## bare C54-TiSi2(001) slab, reaction Ru(dmbd)(CO)3 → Ru(dmbd)(CO)2* + CO* (Ru(dmbd)(CO)3 = tricarbonyl(2,3-dimethylbutadiene)ruthenium), 1.57 nm² cell
r2SCAN+rVV10 results
remark: other bonds change too; the slab has a lower form
Bader charge of the reacting Ti atom at the transition state: 1.34 e
Bader charge of the reacting Si atom at the transition state: 0.32 e
Bader charge of the reacting Ru atom at the transition state: 0.51 e
Bader charge of the reacting C atom at the transition state: -1.04 e

## amorphous TiO2 surface bearing 4.1 OH groups per nm², reaction [C6H6N]* + MoO2Cl2 → Cl* + [C6H6N]MoO2Cl at a full inhibitor layer of aniline (bound by aniline + OH* → C6H6N* + H2O; 2.7 per nm²), 1.46 nm² cell
r2SCAN+rVV10 results
remark: an unconfirmed saddle; one patch of a glass that a learned potential made
Bader charge of the reacting Ti atom at the transition state: 2.24 e
Bader charge of the reacting N atom at the transition state: -1.28 e
Bader charge of the reacting Mo atom at the transition state: 2.55 e
Bader charge of the reacting Cl atom at the transition state: -0.56 e

## pristine TiN(100), reaction acetone → C3H5O* + H* (by C-H scission, with the H going to the surface's N), 1.16 nm² cell
r2SCAN+rVV10 results
remark: its electronic state is in doubt
Bader charge of the reacting Ti atom at the transition state: 1.83 e
Bader charge of the reacting N atom at the transition state: -1.73 e
Bader charge of the reacting C atom at the transition state: -0.26 e
Bader charge of the reacting H atom at the transition state: 0.32 e